Calculated properties

BiGaO₃ in R3̄, rhombohedral | r2SCAN+D3(BJ)-ATM | conduction-band effective mass: 0.95 m₀
Zn₂GeO₄ in R3̄, rhombohedral | AM05+U | conduction-band effective mass: 0.30 m₀
Mg₂MnSe₃ in Imm2, orthorhombic | optPBE-vdW (remark: not the ground state) | conduction-band effective mass: 1.95 m₀
Mg₃CdSn₂O₈ in Pm, monoclinic | WC | conduction-band effective mass: 0.26 m₀
Hf5S8Se2 in C2/m | rVV10 (remark: doubtful) | conduction-band effective mass: 0.61 m₀
BeTlSbCl₆ in P3, trigonal, 2D form, layer count 1 | rev-vdW-DF2 (remark: doubtful) | conduction-band effective mass: 2.52 m₀
PbAt2 in P63mc, sheet, 1 layer | r2SCAN+rVV10 | conduction-band effective mass: 0.20 m₀
Mg₂Cd₄SSe₅ in P1, triclinic | r²SCAN | conduction-band effective mass: 0.16 m₀
Cs₂RuF₂IBr₃ in Fmm2, orthorhombic | r²SCAN (remark: doubtful) | conduction-band effective mass: 5.92 m₀
SbAsSSe₂ in Cm, monoclinic | LDA (VWN) (remark: doubtful: the gap is so narrow that the bands may be inverted) | conduction-band effective mass: 0.16 m₀
Ga₂Te₅ in C2/m, monoclinic | r2SCAN+D3(BJ) | conduction-band effective mass: 0.42 m₀
CsZnInCl6 in P312 | GGA-PBEsol | conduction-band effective mass: 0.70 m₀
MgBe5NiO8 in Immm | HSE (remark: doubtful) | conduction-band effective mass: 0.87 m₀
Cs2BaCd2Te4 in C2/m | GGA-PBEsol | conduction-band effective mass: 0.21 m₀
Rb₂InBiI₆ in R3, rhombohedral | HSE | conduction-band effective mass: 0.29 m₀
As₄Te₃S₃ in Cm, monoclinic | DFT-LDA (remark: doubtful) | conduction-band effective mass: 0.24 m₀